First-principles data

Crystal  System  Theory  Remark  Electronic free energy relative to AbA BaB stacking with 3×10¹³ electrons per cm² [meV per unit cell]
antiparallel bilayer of MoSe2 on WSe2 midway between AbA BaB and AbA CbC stacking  planes listed from the bottom, A/B/C for anions, layers strained to share one in-plane unit cell, doped via symmetric top and back gates, Fermi-Dirac smearing of 300 K, atomic coordinates frozen  DFT (LDA)  not checked against measurements  33.45